Simulation summary

formula & space group & system & theory & remark & result \\
\hline
Ca₂F₂Te & I4/mmm, no. 139 & lanthanum on the calcium site, 1 out of 10 & SCAN & - & M_tot per cell 1 μ_B; highest spin magnetic moment among all atomic sites 0.319 μ_B \\
K2NiF4-type Ca₂O₄Si & I4/mmm, no. 139 & palladium on the calcium site, 1 out of 10 & r2SCAN & - & M_tot per cell 1.999 μ_B; highest spin magnetic moment among all atomic sites 1.324 μ_B \\
La₂Se₃ (lanthanum selenide) & P2₁/m, no. 11 & arsenic on the selenium site (4-fold site), 1 out of 24 & r2SCAN & - & M_tot per cell 1 μ_B; highest spin magnetic moment among all atomic sites 0.435 μ_B \\
AlAs₄In₅P₂ & P3m1, no. 156 & neutral arsenic vacancy (site 4 of 4), supercell of 48 atoms & AM05 & doubtful: the moment doesn't fit the electron count, so bands are partly filled on this k-mesh & M_tot per cell 0.551 μ_B; highest spin magnetic moment among all atomic sites 0.097 μ_B \\
Ba3SrNb2O9 & P-3m1 & Lu substituting for Nb, 1 in 4 & LDA & - & M_tot per cell 1.995 μ_B; highest spin magnetic moment among all atomic sites 0.500 μ_B \\
InGaAl₄As₆ (indium gallium aluminum arsenide) & Cm, no. 8 & neutral arsenic vacancy (site 1 of 6), supercell of 36 atoms & r2SCAN+D3(BJ)-ATM & - & M_tot per cell 1 μ_B; highest spin magnetic moment among all atomic sites 0.183 μ_B \\
CuTiO₃ (copper titanium oxide) & P-1, no. 2 & nitrogen on the oxygen site (site 3 of 3), 1 out of 18 & r2SCAN & - & M_tot per cell 1 μ_B; highest spin magnetic moment among all atomic sites 0.660 μ_B \\
α-N₅P₃ & C2/c, no. 15 & oxygen on the nitrogen site (site 2 of 3), 1 out of 20 & r2SCAN & - & M_tot per cell 1 μ_B; highest spin magnetic moment among all atomic sites 0.167 μ_B \\
zircon-type O₄ScV & I4₁/amd, no. 141 & palladium on the vanadium site, 1 out of 8 & r2SCAN+D3(BJ) & - & M_tot per cell 1 μ_B; highest spin magnetic moment among all atomic sites 0.306 μ_B \\
NbVO5 & Pmn21 & Hf substituting for Nb, 25% Hf & MS-B86bl & - & M_tot per cell 1 μ_B; highest spin magnetic moment among all atomic sites 0.671 μ_B \\
Ba₃In₂WO₉ (barium indium tungsten oxide) & P-3m1, no. 164 & neutral indium-on-barium antisite defect (site 2 of 2), supercell of 45 atoms & LDA & - & M_tot per cell 0.998 μ_B; highest spin magnetic moment among all atomic sites 0.363 μ_B \\
CuSeO4 & C2/c & Nb substituting for Se, 1 in 6 & DD-r2SCANH & - & M_tot per cell 5 μ_B; highest spin magnetic moment among all atomic sites 0.804 μ_B \\
ZnCrAlS₄ (zinc chromium aluminum sulfide) & Imma, no. 74 & silicon on the aluminum site, 1 out of 4 & r2SCAN & doubtful: the moment doesn't fit the electron count, so bands are partly filled on this k-mesh & M_tot per cell 11.11 μ_B; highest spin magnetic moment among all atomic sites 2.776 μ_B \\
galena (PbS) & - & rhenium on the lead site, 1 out of 16 & r2SCAN-L & doubtful & M_tot per cell 4.982 μ_B \\
ordered Ga₀.₇₅Al₀.₂₅P & P-1, no. 2 & neutral gallium vacancy (site 3 of 3), supercell of 32 atoms & r2SCAN+D4 & doubtful: the moment doesn't fit the electron count, so bands are partly filled on this k-mesh & M_tot per cell 0.556 μ_B; highest spin magnetic moment among all atomic sites 0.099 μ_B \\
AtCoO₆Pb & P312, no. 149 & neutral fluorine interstitial, supercell of 27 atoms & TASK & - & M_tot per cell 1 μ_B; highest spin magnetic moment among all atomic sites 0.338 μ_B \\